Calculated properties

Compound & Space group & System & Functional & Result \\
\hline
MoNi$_2$ & #63 & - & r2SCAN meta-GGA & ρ$_{calc}$ 9.819 g/cm3; average distance from each atom to its closest neighbor 2.513 Å; length of lattice vector a 2.572 Å; b 13.50 Å; unit-cell parameter c 4.157 Å; average nearest-neighbor distance at the 12-coordinate Ni site 2.572 Å \\
Sr$_3$MgGe$_2$ & #224 & - & r2SCAN meta-GGA & ρ$_{calc}$ 3.512 g/cm3; average distance from each atom to its closest neighbor 3.214 Å; length of lattice vector a 7.423 Å; mean bond length at the Mg site for 4-fold coordination 3.214 Å; mean bond length at the Sr site for 4-fold coordination 3.214 Å \\
BaCuSn$_2$Ge & #107 & - & r2SCAN meta-GGA & ρ$_{calc}$ 6.841 g/cm3; average distance from each atom to its closest neighbor 2.784 Å; length of lattice vector a 4.808 Å; unit-cell parameter c 10.73 Å; mean nearest-neighbour distance of Sn 2.704 Å; mean nearest-neighbour distance of Ge 2.483 Å \\
CoNi$_2$Ge$_3$ & #123 & - & r2SCAN meta-GGA & ρ$_{calc}$ 8.725 g/cm3; average distance from each atom to its closest neighbor 2.524 Å; length of lattice vector a 2.931 Å; unit-cell parameter c 8.735 Å; average distance from the Ge site to its first coordination shell 2.612 Å \\
Cd3HgZn2Se6 & P1 & - & r2SCAN meta-GGA & ρ$_{calc}$ 5.912 g/cm3; average distance from each atom to its closest neighbor 2.523 Å; length of lattice vector a 7.326 Å; b 7.328 Å; unit-cell parameter c 7.340 Å; mean bond length at the Cd site for 4-fold coordination 2.649 Å \\
CsCl-type RhIn & - & -1% (001) biaxial strain & r2SCAN meta-GGA & ρ$_{calc}$ 10.96 g/cm3; average distance from each atom to its closest neighbor 2.778 Å; distance from rhodium to the closest atom in its first coordination shell 2.778 Å; maximum first-shell bond length around rhodium 2.778 Å; lattice strain Δd/d$_0$ of the (001) planes 2.304 % \\
V2CuPd5 & I4/mmm & - & r2SCAN meta-GGA & ρ$_{calc}$ 10.31 g/cm3; average distance from each atom to its closest neighbor 2.638 Å; length of lattice vector a 3.823 Å; unit-cell parameter c 15.37 Å; mean bond length at the Cu site for 12-fold coordination 2.750 Å; mean bond length at the Pd site for 12-fold coordination 2.717 Å \\
Be2CdHgSe4 & I-4 & - & r2SCAN meta-GGA & ρ$_{calc}$ 6.032 g/cm3; average distance from each atom to its closest neighbor 2.352 Å; length of lattice vector a 5.737 Å; unit-cell parameter c 10.82 Å; average nearest-neighbor distance at the 2-coordinate Se site 2.250 Å \\